Calculated properties

Q: What does r²SCAN give for ZrV(BO3)2 [R-3]?
A: The direction-averaged CLTE at 300 K (full QHA with r2SCAN) is 4.3 ×10⁻⁶ K⁻¹, the fraction of the positive contribution to thermal expansion canceled by modes with negative Grüneisen parameters at 300 K (r2SCAN) is 11 % and the r2SCAN-calculated κph/CLTE at T = 300 K is 2.65 MW/m.

Task: estimate the r²SCAN result for TiNiB [#63].
Answer: direction-averaged CLTE at 300 K (full QHA with r2SCAN) 8.4 ×10⁻⁶ K⁻¹ and fraction of the positive contribution to thermal expansion canceled by modes with negative Grüneisen parameters at 300 K (r2SCAN) 0.00 %

Q: What does r²SCAN give for trirutile-type Al2TeO6?
A: The direction-averaged CLTE at 300 K (full QHA with r2SCAN) is 4.8 ×10⁻⁶ K⁻¹, the fraction of the positive contribution to thermal expansion canceled by modes with negative Grüneisen parameters at 300 K (r2SCAN) is 0.00 % and the r2SCAN-calculated κph/CLTE at T = 300 K is 6.89 MW/m.

Task: estimate the r²SCAN result for ScInGa2S6 [#144].
Answer: direction-averaged CLTE at 300 K (full QHA with r2SCAN) 9.4 ×10⁻⁶ K⁻¹ and fraction of the positive contribution to thermal expansion canceled by modes with negative Grüneisen parameters at 300 K (r2SCAN) 2 %

Q: What does r²SCAN give for V2CrGa [F-43m]?
A: The direction-averaged CLTE at 300 K (full QHA with r2SCAN) is 11.2 ×10⁻⁶ K⁻¹ and the fraction of the positive contribution to thermal expansion canceled by modes with negative Grüneisen parameters at 300 K (r2SCAN) is 0.00 %.

In the lab, LuBO3 (R-3c) shows a linear thermal expansion coefficient of 1.5 10⁻⁶/K (calcite, along a).
Q: What does r²SCAN give for calcite LuBO3 [R-3c]?
A: The direction-averaged CLTE at 300 K (full QHA with r2SCAN) is 3.6 ×10⁻⁶ K⁻¹, the fraction of the positive contribution to thermal expansion canceled by modes with negative Grüneisen parameters at 300 K (r2SCAN) is 14 %, the min. directional CLTE (r2SCAN, 300 K) is -0.7 ×10⁻⁶ K⁻¹, the highest linear thermal expansivity over all directions at 300 K from r2SCAN is 12.0 ×10⁻⁶ K⁻¹, the difference between the largest and smallest axial coefficients of thermal expansion at 300 K from r2SCAN is 12.7 ×10⁻⁶ K⁻¹ and the lowest axial thermal expansion coefficient α_min at 300 K from r²SCAN is -0.7 ×10⁻⁶ K⁻¹.

Experimentally, Al2SiO5 (Pnma) has a linear thermal expansion coefficient of 6.58 10⁻⁶/K (sillimanite, 293 K).
Task: estimate the r²SCAN result for sillimanite (Al2SiO5).
Answer: direction-averaged CLTE at 300 K (full QHA with r2SCAN) 3.0 ×10⁻⁶ K⁻¹, fraction of the positive contribution to thermal expansion canceled by modes with negative Grüneisen parameters at 300 K (r2SCAN) 14 % and r2SCAN-calculated κph/CLTE at T = 300 K 6.29 MW/m

Q: What does r²SCAN give for Ni4SiB [#62]?
A: The direction-averaged CLTE at 300 K (full QHA with r2SCAN) is 12.3 ×10⁻⁶ K⁻¹ and the fraction of the positive contribution to thermal expansion canceled by modes with negative Grüneisen parameters at 300 K (r2SCAN) is 0.00 %.

Q: What does r²SCAN give for Ca3ZnAl6O13 [#160]?
A: The direction-averaged CLTE at 300 K (full QHA with r2SCAN) is 2.2 ×10⁻⁶ K⁻¹ and the fraction of the positive contribution to thermal expansion canceled by modes with negative Grüneisen parameters at 300 K (r2SCAN) is 46 %.

Task: estimate the r²SCAN result for MnGeO4 [#65].
Answer: direction-averaged CLTE at 300 K (full QHA with r2SCAN) 5.2 ×10⁻⁶ K⁻¹ and fraction of the positive contribution to thermal expansion canceled by modes with negative Grüneisen parameters at 300 K (r2SCAN) 1 %

Task: estimate the r²SCAN result for Hf7Cu10 [Cmce].
Answer: direction-averaged CLTE at 300 K (full QHA with r2SCAN) 10.2 ×10⁻⁶ K⁻¹, fraction of the positive contribution to thermal expansion canceled by modes with negative Grüneisen parameters at 300 K (r2SCAN) 0.00 % and thermal mismatch stress per kelvin on silicon (r2SCAN thermal expansion) 1.65 MPa/K

Task: estimate the r²SCAN result for CoB [Pnma].
Answer: direction-averaged CLTE at 300 K (full QHA with r2SCAN) 7.8 ×10⁻⁶ K⁻¹ and fraction of the positive contribution to thermal expansion canceled by modes with negative Grüneisen parameters at 300 K (r2SCAN) 0.00 %